Calculations on MgScO₄B (space group Pmc2₁, no. 26) with r2SCAN (remark: signs depend on the cell's orientation) yield a NLO coefficient d33 of 1.89 pm/V, a NLO coefficient d31 of -1.60 pm/V and a NLO coefficient d32 of 0.56 pm/V. Calculations on SnPb₂O₄ (space group P4₂/mbc, no. 135) (for T = 600 K) with r2SCAN yield a frequency ω at which the normalized cumulative κ_L of 100 nm grains reaches 50% of 35 cm^-1 and a frequency ω at which the normalized cumulative κ_L of 100 nm grains reaches 90% of 278 cm^-1. With r2SCAN, we obtain for Pd₂La₂O₇ (space group Fd3̄m, no. 227) a minimum Pd–O interatomic distance of 2.04 Å and a minimum La–O interatomic distance of 2.28 Å. Calculations on 8H-ZnS (for T = 600 K) with r2SCAN yield a lattice thermal conductivity of 12 W/m-K, a k_L (no isotope scattering) of 12 W/m-K, a lattice thermal conductivity of a polycrystal with 100 nm grains of 5.6 W/m-K, a lattice thermal diffusivity of 5.8 mm²/s, an isochoric volumetric heat capacity of 2.06 MJ/(m³ K) and a heat-capacity-weighted mean anharmonic linewidth relative to frequency (%) of 4.1. With r²SCAN+rVV10, we obtain for MnRb₂Se₂ (space group Ibam, no. 72) (for T = 300 K) a frequency ω at which the normalized cumulative κ_L of 100 nm grains reaches 50% of 36 cm^-1 and a frequency ω at which the normalized cumulative κ_L of 100 nm grains reaches 90% of 94 cm^-1. With r2SCAN, we obtain for NaPO₃NH₃ (space group P6₃, no. 173) a ΔH_f of -1.5 eV atom⁻¹. With r²SCAN and HSE06, we obtain for Cu₃O₆As (space group Cmc2₁, no. 36) an elastic modulus c44 of 21.8 GPa, an elastic modulus c55 of 41.2 GPa and an elastic modulus c66 of 26.4 GPa. Calculations on BiAlPt₂Hf₂ (space group I4̄2d, no. 122) with r2SCAN yield a maximum thickness-shear electromechanical coupling coefficient k² of 0.0 %, a maximum e_31,f of 0.08 C m⁻² and a largest energy harvesting figure of merit e_31,f²/ε of 0.03 GPa.